First-principles data

(20-1) GeSi₂S₆ surface [C2/c]; r²SCAN; γ_surf: 0.23 J m-2
(10-10) LiNiBi₂ surface [P-3m1], nonmagnetic calculation; r²SCAN; γ_surf: 0.62 J m-2
(0001) Ti₂HgN surface [P6₃/mmc]; r²SCAN; γ_surf: 1.82 J m-2
(210) Gd₂Pd₂Cd surface [P4/mbm]; r²SCAN; γ_surf: 1.22 J m-2
(302) ZrMoAl surface [Amm2]; r²SCAN; γ_surf: 2.20 J m-2
(102) NaSrMo₂O₆ surface [P4/mmm]; r²SCAN+rVV10; γ_surf: 1.54 J m-2
(10-1) HfZr₅N₃ surface [C2/m]; r²SCAN; γ_surf: 1.84 J m-2
MgHfO3 [R3c], (01-12) surface; r²SCAN (remark: may be polar); γ_surf: 1.95 J m-2
(021) Ga₇BN₈ surface [Cm]; r²SCAN; γ_surf: 1.65 J m-2
CuGaOS [P21/c], (100) surface; r²SCAN; γ_surf: 0.19 J m-2
(01-11) NiAuIn₂ surface [P-3m1], nonmagnetic calculation; r²SCAN; γ_surf: 1.02 J m-2
(100) Er₆Cu₁₆Al₇ surface [Fm-3m]; r²SCAN; γ_surf: 1.59 J m-2